formula & system & method & density of states within about 0.2 eV of the Fermi energy [states/eV per atom] \\
\hline
WRu3Al2 & (110) film, about 8 Å thick ({110} on the underlying cubic axes), with Ga for the outermost Al & HSE06 & 0.408 \\